Calculated properties

* baddeleyite (O2Zr), Sr_Zr, charge -1, spin 1/2, about C1 symmetry, nucleus: Zr with 7 O at 1.98 to 2.34 Å, 2.11 Å from the atom with the most spin: r²SCAN on HSE06 geometries (remark: this charge is never the stable one) quadrupolar coupling constant of ⁹¹Zr -42.1 MHz, local spin population from Voronoi analysis -0.013 electrons